Computed values

* Zr-doped CaTiO₃ perovskite (4 Zr replacing Ti per 8 f.u.), one quasi-random cell, stress-free, space group P1, pseudocubic axes a ≤ b ≤ c: DFT (PBEsol) (remark: not checked against measurements) cell parameter a 3.903 Å, cell length b 3.904 Å, cell parameter along the c axis 3.918 Å, V/Z 59.66 Å^3, average cation–anion–cation bond angle between linked octahedra 148.4 degrees, maximum lattice angle deviation from 90° 1.7 degrees
* In-doped layered hexagonal Al₀.₆₇Sc₀.₃₃N (8.33% of cation sites, layers held flat), stress-free, one quasi-random Al28Sc16In4N48 cell: DFT (r2SCAN) (remark: not checked against measurements) unit-cell parameter a 3.472 Å, unit-cell edge c 4.353 Å